DFT results

| formula | symmetry | system | theory | computed largest eigenvalue gap in the neighborhood of the Fermi level [eV] | computed energy gap between occupied and unoccupied states [eV] |
|---|---|---|---|---|---|
| MgHg3Zn2S6 | Cm, monoclinic | Hg_Zn[0] (site 2 of 2), 36 atoms/cell | HSE | 1.632 | 1.632 |
| ScAgZrS4 | Imma, orthorhombic | V_Ag[0], 28 atoms/cell | HSE | 1.509 | 0.000 |
| K₂Ag₂GeS₄ | Fddd | rubidium atom occupying a potassium lattice site, 1-in-8 replacement | GGA-PBEsol | 1.588 | 1.588 |
| BaLaNO | Pmc21 | neutral O vacancy, 32-atom cell | PBEsol+D3(BJ) | 0.650 | 0.650 |